- 4H-silicon carbide, defect pair of substitutional Ga on the Si site and substitutional Ga on the Si site (Ga_Si–Ga_Si), 4H polytype, charge -1, spin 1/2, on the hexagonal site of Si and the hexagonal site of Si, about Cs symmetry, nucleus: Si with 4 C at 1.82 to 1.90 Å, 1.82 Å from the atom with the most spin: DD-PBE0 on HSE06 geometries (remark: the isotropic part lacks core polarization) ²⁹Si a_iso 19.0 MHz, anisotropic ²⁹Si hyperfine constant b (A∥ = a + 2b) -0.06 MHz